Simulation summary

When TiVCAs (space group P63mc) is calculated with DFT-r2SCAN, the plasma frequency is 2.42 eV, the rms Fermi velocity is 3.73 ×10⁵ m/s, the resistivity times mean free path is 33.9 ×10⁻¹⁶ Ω m², the lowest plasma frequency is 2.32 eV, the highest plasma frequency is 2.61 eV and the resistivity times mean free path along best axis is 33.9 ×10⁻¹⁶ Ω m².

We ran DFT-r2SCAN on Sc4NiGa12 (space group #229) and found that its plasma frequency is 3.28 eV, its rms Fermi velocity is 5.21 ×10⁵ m/s and its resistivity times mean free path is 26.9 ×10⁻¹⁶ Ω m².

We ran r2SCAN+U on Eu2CrO3 (space group #71) and found that its plasma frequency is 0.61 eV, its rms Fermi velocity is 0.63 ×10⁵ m/s, its resistivity times mean free path is 101 ×10⁻¹⁶ Ω m², its lowest plasma frequency is 0.31 eV, its highest plasma frequency is 0.88 eV and its resistivity times mean free path along best axis is 58.1 ×10⁻¹⁶ Ω m².

When CuMnBr5 (space group #15) is calculated with r2SCAN+U+rVV10, the plasma frequency is 0.60 eV, the rms Fermi velocity is 1.08 ×10⁵ m/s, the resistivity times mean free path is 162 ×10⁻¹⁶ Ω m², the lowest plasma frequency is 0.49 eV, the highest plasma frequency is 0.65 eV and the resistivity times mean free path along best axis is 130 ×10⁻¹⁶ Ω m².